Computed values

Crystal	System	Functional	Remark	Result
a-InGaZnO4 model prepared by cooling at 270 K/ps	In atom (with a share of the trapped electrons; neighbours O at 2.16, 2.20, 2.25 and 2.30 Å; nearest metal Zn at 2.64 Å; 5.22 Å from the defect) at interstitial H (charge -1; as a hydroxyl; nearest metals Ga at 2.5 Å, Ga at 2.6 Å, Zn at 2.6 Å, Ga at 2.8 Å and Zn at 2.9 Å)	DFT-r2SCAN	not checked against measurements; a learned potential made the glass; it may ionize in a larger cell; metals trap two of the electrons, and in HSE06 such forms are almost never as stable as charge +1; without the cell's charged background, about 0.2 eV higher per unit of positive charge; with the core hole its sign may differ	In 1s BE shift (initial state only) vs. mean In BE of the defect-free film -0.11 eV; initial-state ΔBE(In 1s) vs. the same atom without the defect -0.49 eV
amorphous In-Ga oxide (In:Ga = 1:5)	In atom (bonded to 5 O; 3.35 Å from the defect) at an O vacancy holding one H (charge -1; as H on metal; the missing O was bonded to 1 In and 3 Ga; nearest metals Ga at 1.5 Å, Ga at 2.1 Å, Ga at 2.1 Å, In at 2.3 Å and In at 3.5 Å)	DFT-r2SCAN	not checked against measurements; a learned potential made the glass; metals trap two of the electrons, and in HSE06 such forms are almost never as stable as charge +1; without the cell's charged background, about 0.2 eV higher per unit of positive charge; with the core hole its sign may differ	In 1s BE shift (initial state only) vs. mean In BE of the defect-free film -0.22 eV; initial-state ΔBE(In 1s) vs. the same atom without the defect 0.05 eV
amorphous In-Ga-Zn oxide (In:Ga:Zn = 1:3:6)	In atom (neighbours O at 2.17, 2.17, 2.19, 2.21, 2.21 and 2.24 Å; nearest metal Zn at 2.97 Å), defect-free, quenched sample 1	DFT-r2SCAN	not checked against measurements; a learned potential made the glass	In 1s BE shift (initial state only) vs. mean In BE of the defect-free film -0.15 eV
amorphous form of In2O3	In atom (bonded to 5 O; 2.62 Å from the defect) at interstitial H (charge -1; as a hydroxyl; nearest metals In at 2.5 Å, In at 2.5 Å, In at 2.6 Å, In at 2.8 Å and In at 2.8 Å)	DFT-r2SCAN	not checked against measurements; a learned potential made the glass; it may ionize in a larger cell; metals trap two of the electrons, and in HSE06 such forms are almost never as stable as charge +1; includes a lasting rearrangement of the glass; without the cell's charged background, about 0.2 eV higher per unit of positive charge; with the core hole its sign may differ	In 1s BE shift (initial state only) vs. mean In BE of the defect-free film 0.34 eV; initial-state ΔBE(In 1s) vs. the same atom without the defect -0.02 eV
amorphous multicomponent oxide with In, Ga and Zn cations in a mole ratio of 1:1:2	In atom (bonded to 6 O; 3.08 Å from the defect) at an O vacancy holding two H (charge 0; as two H on metals; the missing O was bonded to 1 In and 3 Zn; nearest metals Zn at 1.8 Å, In at 2.1 Å, Zn at 2.1 Å, Zn at 2.6 Å and Zn at 3.5 Å)	DFT-r2SCAN	not checked against measurements; a learned potential made the glass; with the core hole its sign may differ	In 1s BE shift (initial state only) vs. mean In BE of the defect-free film 0.09 eV; initial-state ΔBE(In 1s) vs. the same atom without the defect 0.09 eV
amorphous In-Ga-Zn oxide (In:Ga:Zn = 10:1:1)	In atom (bonded to 5 O; 3.22 Å from the defect) at an O vacancy holding one H (charge +1; as H on metal; the missing O was bonded to 4 In; nearest metals In at 2.2 Å, In at 2.2 Å, In at 2.3 Å, In at 2.3 Å and In at 3.4 Å)	DFT-r2SCAN	not checked against measurements; a learned potential made the glass; without the cell's charged background, about 0.2 eV higher per unit of positive charge; with the core hole its sign may differ	In 1s BE shift (initial state only) vs. mean In BE of the defect-free film 0.35 eV; initial-state ΔBE(In 1s) vs. the same atom without the defect 0.05 eV
amorphous In-Ga-Zn oxide (In:Ga:Zn = 4:2:3)	In atom (bonded to 6 O; 3.52 Å from the defect) at interstitial H (charge -1; as a hydroxyl; nearest metals Zn at 2.4 Å, Ga at 2.5 Å, Zn at 3.0 Å, In at 3.2 Å and Ga at 3.3 Å)	DFT-r2SCAN	not checked against measurements; a learned potential made the glass; it may ionize in a larger cell; metals trap two of the electrons, and in HSE06 such forms are almost never as stable as charge +1; includes a lasting rearrangement of the glass; without the cell's charged background, about 0.2 eV higher per unit of positive charge; with the core hole its sign may differ	In 1s BE shift (initial state only) vs. mean In BE of the defect-free film -0.39 eV; initial-state ΔBE(In 1s) vs. the same atom without the defect -0.65 eV
amorphous multicomponent oxide with In, Ga and Zn cations in a mole ratio of 4:1:1	In atom (bonded to 6 O; 3.45 Å from the defect) at interstitial H (charge +1; as a hydroxyl; nearest metals In at 2.4 Å, In at 2.8 Å, In at 2.8 Å, In at 2.9 Å and Ga at 3.0 Å)	DFT-r2SCAN	not checked against measurements; a learned potential made the glass; without the cell's charged background, about 0.2 eV higher per unit of positive charge; with the core hole its sign may differ	In 1s BE shift (initial state only) vs. mean In BE of the defect-free film 0.49 eV; initial-state ΔBE(In 1s) vs. the same atom without the defect -0.09 eV
amorphous In-Ga oxide (In:Ga = 3:1)	In atom (bonded to 5 O and 1 H; to 6 O without the defect; 2.17 Å from the defect) at an O vacancy holding one H (charge +1; as H on metal; the missing O was bonded to 3 In; nearest metals In at 2.0 Å, In at 2.1 Å, In at 2.2 Å, In at 3.7 Å and In at 3.7 Å)	DFT-r2SCAN	not checked against measurements; a learned potential made the glass; without the cell's charged background, about 0.2 eV higher per unit of positive charge; with the core hole its sign may differ	In 1s BE shift (initial state only) vs. mean In BE of the defect-free film 0.13 eV; initial-state ΔBE(In 1s) vs. the same atom without the defect 0.62 eV
amorphous In-Ga oxide (In:Ga = 1:1)	In atom (bonded to 6 O; 3.20 Å from the defect) at an O vacancy (charge +2; the missing O was bonded to 1 In and 2 Ga; nearest metals Ga at 1.8 Å, In at 2.3 Å, Ga at 2.7 Å, Ga at 2.8 Å and In at 3.2 Å)	DFT-r2SCAN	not checked against measurements; a learned potential made the glass; includes a lasting rearrangement of the glass; without the cell's charged background, about 0.2 eV higher per unit of positive charge; with the core hole its sign may differ	In 1s BE shift (initial state only) vs. mean In BE of the defect-free film -0.26 eV; initial-state ΔBE(In 1s) vs. the same atom without the defect -0.18 eV
amorphous In-Ga-Zn oxide (In:Ga:Zn = 1:3:2)	In atom (bonded to 5 O; 2.78 Å from the defect) at interstitial H (charge -1; as a hydroxyl; nearest metals Zn at 2.2 Å, Ga at 2.5 Å, Ga at 2.7 Å, In at 2.8 Å and Ga at 3.0 Å)	DFT-r2SCAN	not checked against measurements; a learned potential made the glass; it may ionize in a larger cell; metals trap two of the electrons, and in HSE06 such forms are almost never as stable as charge +1; includes a lasting rearrangement of the glass; without the cell's charged background, about 0.2 eV higher per unit of positive charge; with the core hole its sign may differ	In 1s BE shift (initial state only) vs. mean In BE of the defect-free film -0.11 eV; initial-state ΔBE(In 1s) vs. the same atom without the defect 0.33 eV
amorphous ternary oxide containing indium and zinc in a mole ratio of 5 to 1	In atom (bonded to 5 O; 3.27 Å from the defect) at interstitial H (charge +1; as a hydroxyl; nearest metals In at 2.5 Å, In at 2.6 Å, In at 2.7 Å, In at 2.9 Å and In at 3.0 Å)	DFT-r2SCAN	not checked against measurements; a learned potential made the glass; without the cell's charged background, about 0.2 eV higher per unit of positive charge; with the core hole its sign may differ	In 1s BE shift (initial state only) vs. mean In BE of the defect-free film 0.25 eV; initial-state ΔBE(In 1s) vs. the same atom without the defect 0.01 eV